DFT results

Within HSE06 on r2SCAN+rVV10 geometries, La-doped polar orthorhombic ZrO2 (Pca2₁) with La on 12.5% of cation sites and charge-compensating vacancies on 3.12% of O sites ((111) film at 0% biaxial strain, one quasi-random Zr28La4O62 cell, uniform polarization reversal through the tetragonal structure) (remark: not checked against measurements; the polar phase is strongly distorted; the tetragonal structure is distorted; the reversed state isn't stable) is found to have a barrier height to the tetragonal (t) phase of 8.7 meV per formula unit.